Within PBEsol, Fe2O3 [R-3c] (+3% biaxial strain in the (0001) plane, other dimensions held) (remark: doubtful) is found to have an E(ε) − E(0) of 26.99 meV per atom.
TiGeN2O [Cc] (+2.25% shear strain between [001] and [100]) was studied in CHGNet 0.3.0+D3(BJ) (machine-learned potential), where its E(ε) − E(0) equals 0.348 meV per atom and its σ_shear equals 0.281 GPa.
trigonal GaAlN2 [P3m1] (-1% (0001) biaxial strain) was studied in PBE (remark: doubtful: it includes the strain energy of another functional's geometry), where its E(ε) − E(0) equals 8.681 meV per atom.
Sn2Ge2SSe3 [R-3m] (+2.4% biaxial strain in the (0001) plane) was studied in SCAN, where its E(ε) − E(0) equals 7.857 meV per atom and its average in-plane normal stress (+ tensile, − compressive) equals 2.189 GPa.
Within GFN1-xTB (tight binding), orthorhombic Al5PAs3Sb [Imm2] (+2.4% (001) biaxial strain) is found to have an E(ε) − E(0) of 5.774 meV per atom and an average in-plane normal stress (+ tensile, − compressive) of 1.661 GPa.
Within MACE-MPA-0 (machine-learned potential), monoclinic SiGe [P2_1/m] (+1% (001) biaxial strain) is found to have an E(ε) − E(0) of 2.189 meV per atom and an average in-plane normal stress (+ tensile, − compressive) of 1.592 GPa.
cinnabar-type CdTe [P3_121] (-1.5% (0001) biaxial strain) was studied in PBE, where its E(ε) − E(0) equals 2.625 meV per atom and its average in-plane normal stress (+ tensile, − compressive) equals -0.826 GPa.
Within MACE-MPA-0 (machine-learned potential), monoclinic YNbO4 [P2_1/c] (+2.4% (001) biaxial strain) is found to have an E(ε) − E(0) of 12.76 meV per atom and an average in-plane normal stress (+ tensile, − compressive) of 6.090 GPa.